Task: estimate the MGGAC result for AlNiO3 (space group R3c) (same cell size and shape as TiNiO3).
Answer: density of states N(E) averaged over approximately EF ± 0.2 eV 0.209 states/eV per atom, spin polarization near EF 100 % and maximum spin magnetic moment on a single atom 1.133 μ_B

Q: What does WC give for Fe5Sn4Si (space group P4/mmm)?
A: The density of states N(E) averaged over approximately EF ± 0.2 eV is 0.637 states/eV per atom and the maximum spin magnetic moment on a single atom is 0.000 μ_B.

Task: estimate the r2SCAN+D3(BJ) result for C18H4F4N4S4 (space group P-1) (remark: doubtful).
Answer: electron effective mass m* 2.32 m_0

Task: estimate the GLLB-SC result for MgCdZn4Se6 (space group P3m1) (under uniaxial strain of -0.75% in the [1-100] direction).
Answer: electron effective mass m* 0.13 m_0

Q: What does PET-OMAD-S (machine-learned potential) give for CrB-type scandium monosilicide (+1% (100) biaxial strain)?
A: The V/N is 17.8 Å3/atom.

Task: estimate the PET-OMAD-S (machine-learned potential) result for CuAgGa2Se4 (space group Aem2).
Answer: formation energy -0.39 eV/atom

Q: What does hybrid DFT (HSE06) give for Hg2Mg5S7 (space group I-4m2)?
A: The Debye characteristic temperature from elastic data is 268.6 K.

Q: What does PET-OMat-S (machine-learned potential) give for ZrMoNi2Si4 (space group P4mm) (remark: without LO-TO splitting)?
A: The highest-frequency Γ mode without LO–TO splitting is 380 cm^-1.

Task: estimate the MS0 result for TlLiHgTe2 (space group I-4m2).
Answer: orientationally averaged effective hole mass (harmonic average) 0.307 m_0

Task: estimate the hybrid DFT (HSE06) result for silver tantalate (space group C2/m).
Answer: computed energy band gap 3.26 eV

Q: What does HSE12 give for C6H4S4 (space group P-1) (at 1.5 GPa)?
A: The computed energy band gap is 2.77 eV.

Task: estimate the DFT (r2SCAN) result for Cu2MnHfS4 (space group I-42m).
Answer: orientationally averaged effective hole mass (harmonic average) 1.496 m_0 and maximum spin magnetic moment on a single atom 4.280 μ_B